DFT results

Q: What does HSE06 ΔSCF on r2SCAN+rVV10 geometries give for a surface Si atom (bonded to H and 2 Si, and to Ga of the adsorbate; 0.1 Å above the adsorbate-free surface's top heavy atom) beside reacted GaCl3 (inserted into a surface Si-Si bond) on Si(100)-(2×1), with one H on each dimer atom (coverage 0.85 per nm²) (remark: its lab check passed, but had no case like this; other products may be lower)?
A: The binding energy E_b of the silicon 2p3/2 level with respect to the vacuum level of the surface without adsorbates (calibrated to one measured line) is 104.06 eV and the Si 2p3/2 chemical shift referenced to the substrate's own Si 2p3/2 line is 0.15 eV.